Q: What does r²SCAN give for a Ga vacancy near the Al2O3/As-terminated In0.5Ga0.5As(001) interface (5.4 Å into the In0.5Ga0.5As from interface 1, the upper As-terminated (001) face of In0.5Ga0.5As against Al2O3, at a site bonded to 4 As) (remark: one site in one model; one charge is only metastable; the defect moves or rebonds away from this site; the same calculation in HSE06 missed its lab check)?
A: The energy of the +3/+2 transition level relative to the valence-band edge of In0.5Ga0.5As is -0.12 eV, the energy of the +3/+1 transition level relative to the valence-band edge of In0.5Ga0.5As is -0.31 eV, the energy of the +2/+1 transition level relative to the valence-band edge of In0.5Ga0.5As is -0.50 eV and the energy of the +1/-3 transition level relative to the valence-band edge of In0.5Ga0.5As is 0.34 eV.